Computed values

Crystal & Symmetry & Case & Method & Remark & Result \\
\hline
NbTiN$_2$ & P4/mmm, tetragonal & -0.5% uniaxial strain along [001] & PET-OMAD-S (machine-learned potential) & - & cell volume per atom 9.9 A^3/atom \\
HgCdMg$_3$SSe$_4$ & Pm, monoclinic & - & DFT-PBE & - & harmonic average of the effective mass of holes over crystal directions 0.284 m_0 \\
Cu$_2$NiCo & P4mm, tetragonal & - & DFT-PBEsol & - & electronic DOS in a window of about ±0.2 eV centered on the Fermi energy 0.702 states/eV per atom; Fermi-surface average of v$_F$ 3.492 10⁵ m/s; spin polarization P close to the Fermi level -50.66 %; max. atomic spin moment m$_s$ 1.571 μB \\
B2 GaCo & Pm$\bar{3}$m, cubic & -1.2% uniaxial strain along [110] & WC & - & electronic DOS in a window of about ±0.2 eV centered on the Fermi energy 0.619 states/eV per atom; Fermi-surface average of v$_F$ 2.723 10⁵ m/s \\
Sb2Te & P4/nmm & - & PBE+D3(BJ) & - & cell volume per atom 27.8 A^3/atom \\
SnHfMg$_2$O$_6$ & R3, rhombohedral & - & DFT-r2SCAN & - & electron band mass 0.43 m_0 \\
Ge$_2$Al$_2$S$_5$ & P$\bar{3}$m1, trigonal & - & DFT (LDA) & - & formation energy per atom -0.79 eV atom⁻¹ \\
Ba2PbSnO6 & P4/mmm & - & DFT-PBEsol & doubtful: it includes the strain energy of another functional's geometry & formation energy per atom -2.05 eV atom⁻¹ \\